the reaction CH3C(CH2)NCCH3* → CH3CNC(CH2)CH2* + H* on Al/Cu-terminated θ-CuAl2(101) by harmonic transition-state theory on optB88-vdW//rev-vdW-DF2 (remark: the same calculation in rev-vdW-DF2 missed its lab check on barriers) → log10 of the forward rate constant in s⁻¹ (200 °C) 3.9, log10 of the forward rate constant in s⁻¹ (300 °C) 5.5, log10 of the forward rate constant in s⁻¹ (400 °C) 6.7, log10 of the backward rate constant in s⁻¹ (300 °C, per site at unit coverages) 5.3
reaction Co(iPr-dad)2* → Co(iPr-dad)* + iPr-dad* on Si-terminated CoSi2(111) precovered with 2.0 N(CH3)2 per nm², 1.49 nm² cell, iPr-dad: 1,4-diisopropyl-1,4-diazabutadiene by harmonic transition-state theory on optB88-vdW//rev-vdW-DF2 (remark: the same calculation in rev-vdW-DF2 missed its lab check on clean surfaces' barriers; the barrier may be too high, as the path starts above the reactants' lowest state; DFT didn't follow the whole path; may be too fast, as any rise to the separated fragments isn't counted) → log10 of the forward rate constant in s⁻¹ (200 °C) -8.9, log10 of the forward rate constant in s⁻¹ (300 °C) -5.7, log10 of the forward rate constant in s⁻¹ (400 °C) -3.5, log10 of the reaction probability per collision from the gas (300 °C, if the layer doesn't block it) -13.2